[r2SCAN] V₂Al (space group Cmcm), under biaxial strain of +3% in the (010) plane, other dimensions fixed (remark: without LO-TO splitting): ω_max(Γ) = 358 cm⁻¹
[PBEsol] YAgS₂ (space group P2/m): lowest optical phonon frequency at Γ (imaginary shown as negative) = 55.67 cm⁻¹, direction-averaged optical dielectric constant = 7.408, Tr(κ_L)/3 at room temperature = 0.934 W/m-K, isotopically pure lattice thermal conductivity κ_pure at room temperature, averaged over x, y and z = 0.935 W/m-K, directionally averaged long-wavelength refractive index = 2.722